Compound & System & Functional & Remark & min E$_{seg}$ vs. substitutional solute in bulk Rh (E$_{seg}$ < 0: segregation favored) [eV] \\
\hline
zirconium at the Σ9 (221)[1-10] symmetric tilt grain boundary in fcc rhodium & one solute atom per 0.87 nm² & RPBE & the same calculation in r2SCAN missed its lab check & -0.37 \\